r2SCAN+rVV10 gives a (010) slab of Hg2ZnTe3 (space group Imm2) (6.9 Å thick film) a calculated smallest direct gap of 1.269 eV.
DFT-r2SCAN predicts that the (100) surface of PtNiSi2 (space group Pmn21) (3.5 Å film) has a work function of 4.65 eV.
DFT-r2SCAN gives InGaAs2 (space group R3m) a calculated gap between filled and empty levels of 0.000 eV.
optB88-vdW predicts that a neutral interstitial Cu atom (Cu_i) in ScZnInO4 (space group R3m) (28-atom host supercell) (remark: doubtful) has a net spin moment of the cell of 0.005 μB and a largest spin moment on one atom of 0.001 μB.
DFT-r2SCAN gives a (11-20) slab of InGaN2 (space group R-3m) (4.7 Å thick film) a surface energy of 1.94 J/m2.
PBE+D3(BJ) predicts that a neutral vacancy on the S sublattice (V_S) (site 2 of 2) in SnSSe (space group P3m1) (pure-element reservoirs, 24-atom supercell) has a formation energy of 1.80 eV.
PET-OMAD-S (machine-learned potential) predicts that KInTe2 (space group I4/mcm) has a formation energy of -0.68 eV/atom.
GFN1-xTB (tight binding) gives zincblende SiGe a volume of 23.1 Å³/atom.